Calculated properties

Crystal & Space group & Functional & Shear modulus [GPa] & Young's modulus [GPa] \\
\hline
BiCuO$_4$Pd & C2/c, no. 15 & r2SCAN+rVV10 & 47.4 & 130 \\